At the PBEsol level, Sb2InSn in No. 123 (under biaxial strain of -1% in the (001) plane) (remark: doubtful) shows a strain energy per atom of 2.875 meV atom⁻¹.